Computed values

compound, space group, case, theory, remark, result
B in-diffusion at Co/Si-terminated CoSi(100), -, "boron coverage 1.3 nm⁻², from the most favorable site on the surface to the most favorable one at most 2.15 Å beneath it", BEEF-vdW on rescaled rev-vdW-DF2 geometries, "not checked against measurements; run without spin, though it may be magnetic", zero-point-exclusive overall barrier height 0.63 eV
adsorbed SiF4 on a fluorinated monoclinic ZrO2 (-111) surface carrying 18.0 F atoms per nm², -, "non-dissociative adsorption, θ = 0.75 nm⁻²", r²SCAN+rVV10, "the surface is metastable, as it has a lower form", "slab deformation energy 0.09 eV; distortion energy of the adsorbate, E_dist,ads 0.03 eV; interaction energy of the deformed adsorbate and surface -0.59 eV; non-local van der Waals contribution to the adsorption energy -0.25 eV; zero-point vibrational energy difference upon adsorption 0.02 eV; highest harmonic wavenumber of the adsorbate 1051 cm-1"
cubic BN, -, "tungsten substitutional on boron (W_B), neutral charge state, 1 unpaired electron, defect concentration 1 × 10²⁰ cm⁻³", r²SCAN + T-matrix and Boltzmann transport, this method missed its lab check; leaves out scattering by the defect's spin or reorientation; the force constants are rough, phonon heat conductivity at a temperature of 200 K 257 W/(m K); phonon heat conductivity at a temperature of 400 K 242 W/(m K); phonon heat conductivity at a temperature of 600 K 217 W/(m K)
"thermal IrSi ALD on IrSi(011) (Si termination, b < a < c) with IrCl3 as the precursor and SiH4 followed by H2 as co-reactants", -, "doses: 10 Pa for 2 s then 100 Pa for 10 s then 100 Pa for 10 s, with 5 s purges", a mean-field microkinetic model on optB88-vdW//rev-vdW-DF2 (worse than guessing on published processes), "this model missed its lab check; growth from the precursor alone may be false; some by-products' volatility is assumed; saturation is unsure, as dense layers rebuild the surface; unlimited, CVD-like growth from an endless supply of gas, off the film's composition; the amount may depend on the film's assumed reach", "net GPC (Ir, 300 °C) 92 atoms/nm²; net GPC (Si, 300 °C) 150 atoms/nm²"
aqueous species SbF3(OH)2²⁻, -, "spin singlet, distorted square-pyramidal coordination", ωB97M-V/SMD//B3LYP-D4 with no outer waters, -, q_IAO(Sb) 1.59 e; mean IAO charge of the coordinated fluorine atoms -0.78 e; IAO group charge averaged over the hydroxide ligands -0.63 e; q_IAO(most positive H) 0.375 e
second transition state in the aqueous cleavage of the Si-H bond of Si(SiH3)(PH2)(OH)-H (a cluster model of silicon with phosphorus) by HF, -, "3 further explicit waters, etchant at 1 mol/L, associative path; at this point: Si-H breaks and H transfer", ωB97M-V/SMD//B3LYP-D4, -, Wiberg bond order between the central Si and the leaving H 0.35; IAO atomic charge at the Si centre 1.13 e; partial charge on the leaving hydrogen from intrinsic atomic orbital analysis -0.28 e
a-InGaZnO (In:Ga:Zn = 10:1:1), -, "In atom (bonded to 5 O at 2.07 to 2.31 Å), undefected host, quenched structure no. 4", r2SCAN, "such values missed their lab check, which had only other elements; a learned potential made the glass", ¹¹⁵In quadrupole coupling C_Q (eQV_zz/h) -162 MHz; quadrupolar asymmetry parameter ηQ 0.82
product complex for the gas-phase ligand-exchange reaction Al(C2H5)3 + Al(CH3)3 → Al(C2H5)2(CH3) + Al(C2H5)(CH3)2, -, spin multiplicity 1, ωB97X-D3(BJ), -, "ΔS(298 K, 1 bar) relative to separated reactants -199.0 J/(mol K); Al···Al separation in the additional bonding interaction between the two reactants 2.55 Å; MBO of the additional inter-reactant Al–Al bond 0.24; length of the additional Al-C bond between the two reactants 2.12 Å; Al-C Mayer bond order (extra bond between the reactants) 0.62; overall charge on the first reactant's atoms by Hirshfeld (stockholder) partitioning -0.14 e"
"TiN(111) with a full O layer on the sites of the next N layer and one third of the O terminated by H, versus amorphous SiO2 (4.1 OH/nm²)", -, "initial uptake of MoCl5 after the inhibitor trimethoxy(propyl)silane (100 Pa; a layer with a one-molecule gap in each cell wherever it stays), at 10 Pa precursor", transition-state theory on r²SCAN+rVV10 (no better than guessing on published processes), "this method missed its lab check on sticking probabilities; first steps on ideal surfaces, not a film's selectivity; one patch of a glass that a learned potential made; the slab has a lower form; this approach missed its lab check on selectivity; uptake on SiO2 may be too low; uptake on oxidised TiN is rough", log10 of the uptake rate on oxidised TiN over that on SiO2 at 250 °C 1.0; log10 of the uptake rate on oxidised TiN over that on SiO2 at 400 °C 1.8; log10 of the uptake rate on oxidised TiN over that on SiO2 at 550 °C 2.2
"Lu,Nb co-doped antipolar orthorhombic Pbca HfO2 with 12.5% Lu and 12.5% Nb on the cation sites", -, "0 GPa, Hf24Lu4Nb4O64 quasirandom supercell, single configuration", LDA, not checked against measurements, energy relative to the polar o-phase (Pca2_1) -16.7 meV per formula unit
dissociation of SnH2I2⁻ into SnHI2 and H⁻ in the gas phase, -, -, ωB97M-V//ωB97X-D3(BJ), not checked against measurements, dissociation energy D_0 3.94 eV
"Zr-doped Pca21 HfO2, 75% of cation sites, with (100)-layered dopants occupying adjacent cation planes in sequence", -, "homogeneous switching via polar/spacer layer exchange, stress-free Zr24Hf8O64 cell", r²SCAN+rVV10, not checked against measurements; another path to the same state is lower, ferroelectric switching barrier 103.6 meV per formula unit
amorphous In-Ga-Zn oxide (In:Ga:Zn = 4:2:3), -, "In atom (bonded to 6 O at 2.04 to 2.49 Å), defect-free, quenched sample 1", LAK on r²SCAN geometries, "such values missed their lab check, which had only other elements; a learned potential made the glass", ¹¹⁵In quadrupole coupling C_Q (eQV_zz/h) -211 MHz
SiH2N(CH3)2 on Mo(110), -, -, r²SCAN+rVV10//rev-vdW-DF2, the same calculation in rev-vdW-DF2 missed its lab check, "formation energy referenced to gas-phase CH4, NH3, SiH4 and H2 -0.99 eV"
gaseous SiHClI2⁻, -, "doublet, anion of: chlorodiiodosilane", ωB97X-D3(BJ), -, Hirshfeld partial charge on silicon 0.07 e; Hirshfeld partial charge on hydrogen -0.10 e; Hirshfeld partial charge on chlorine -0.23 e; q_Hirshfeld per I atom -0.37 e; Si Hirshfeld spin population 0.44; H Hirshfeld spin population 0.02
Pt in place of one Si atom in the top plane of the Si-terminated ZrSi2(021) surface, -, axes c < a < b, rev-vdW-DF2, -, perpendicular height of platinum measured from the outermost atoms of the clean surface 0.06 Å; distance of Pt from the ideal lattice position 0.16 Å; shortest Pt–Si distance 2.40 Å; shortest Pt–Zr distance 2.82 Å; Bader effective charge of Pt -1.18 e; maximal displacement magnitude among host atoms 0.06 Å
one Ni atom on free-standing monolayer 1H-MoTe2 with O in place of one Te of the upper face, -, where it lands from below, r²SCAN+rVV10, this method missed its lab check, z coordinate relative to the sheet's mid-plane -0.81 Å
amorphous In-Ga-Zn oxide (In:Ga:Zn = 1:1:4), -, "O atom (bonded to 4 Zn; 3.66 Å from the defect) at an O vacancy (charge 0; the missing O was bonded to 1 In, 1 Ga and 1 Zn; nearest metals In at 1.9 Å, Zn at 2.0 Å, Ga at 2.0 Å, Zn at 3.2 Å and Zn at 3.3 Å)", HSE06 on r²SCAN geometries, such values missed their lab check; a learned potential made the glass; it may ionize in a larger cell, NQCC C_Q for ¹⁷O 2.35 MHz
hydroxyl-terminated wurtzite ZnO(0001) with bridging OH at a surface density of 5.6 nm⁻², -, "surface Zn atom (bonded to 4 O; 1.2 Å below the adsorbate-free surface's top heavy atom; one of 3 alike) beside the adsorbed product of the step O-H* + GaMe3 → O-GaMe2* + CH4, adsorbed at an areal density of 0.92/nm²", r²SCAN ΔSCF on r²SCAN+rVV10 geometries, "its lab check passed, but had no case like this; the slab has an unscreened polarization field; the slab's own field lowers the top's lines by roughly 0.2 eV against the substrate's; its calibration, in a metal, may not carry over; the product may have lower forms", BE(Zn 2p3/2) relative to E_vac of the surface prior to adsorption (single-line experimental calibration) 1024.66 eV
AlCu, C2/m, "aluminum vacancy (V_Al), cell_angle_beta 125", PBEsol, the same calculation in r2SCAN missed its lab check on diffusion in compounds; its lowest form is Cu vacancy plus Cu on Al's site, effective defect formation energy in the stoichiometric compound at 300 °C 0.78 eV
hydrogen at the coincidence-lattice interface of copper (111) with the oxygen-terminated (0001) face of α-quartz SiO2, -, "minimum-energy site, areal solute density 1/0.66 nm⁻², commensurate 4:1 surface cells, θ = 0°, ε(SiO2) = 2.8%, 2.8%", r2SCAN, "an idealized interface, with no sites tried inside the SiO2", nearest O neighbour distance from the H solute 1.00 Å; atoms-in-molecules (AIM) charge of the H solute atom 0.67 e; Voronoi cell volume of the H solute 11.4 Å^3
clean c-TaN(100) with a distorted structure, -, "Si atom (bonded to 3 C and Cl) of intact adsorbed SiMe3Cl, adsorbed at an areal density of 0.65/nm²", RPBE ΔSCF on r²SCAN+rVV10 geometries, "not checked against measurements; the thin slab distorts; the surface is metastable, as it has a lower form; the slab is probably too thin, so it may be 0.4 eV off; at best metastable, as a reacted form is lower; the hole is probably overscreened in this small cell", "Si 2p3/2 CLS (reference: Si bonded to 3 C and Cl in gaseous SiMe3Cl, adsorbate-free surface WF added) -1.32 eV"
atomic Cl adsorbed on bare 4H-SiC(11-20), -, areal density of adsorbates: 0.93 nm⁻², r²SCAN+rVV10, -, slab deformation energy 0.84 eV; interaction energy of the deformed adsorbate and surface -4.43 eV; non-local van der Waals contribution to the adsorption energy -0.13 eV; zero-point vibrational energy difference upon adsorption 0.04 eV; highest harmonic wavenumber of the adsorbate 580 cm-1
amorphous HfO2 surface bearing 6.7 OH groups per nm², -, "reaction O-H* + HfCp(NMe2)3 → O-Hf(C5H5)(NMe2)2* + HNMe2 (HfCp(NMe2)3 = (cyclopentadienyl)tris(dimethylamido)hafnium) at a full inhibitor layer of benzenethiol (bound by PhSH + OH* → C6H5S* + H2O; 4.2 per nm²), 1.19 nm² surface unit cell, gas-phase pressure of 10 Pa", transition-state theory on HSE06-D3(BJ)//r²SCAN+rVV10, "not checked against measurements; a higher saddle may lie on the way; a surface atom is drawn up, over an unknown barrier; an unconfirmed saddle; one patch of a glass that a learned potential made; the separated products may be too high; with estimated vibrations", "log₁₀ of the net reaction rate per surface site (s⁻¹) at 150 °C, side reactions ignored -37.4; log₁₀ of the net reaction rate per surface site (s⁻¹) at 250 °C, side reactions ignored -31.6; log₁₀ of the net reaction rate per surface site (s⁻¹) at 350 °C, side reactions ignored -27.7"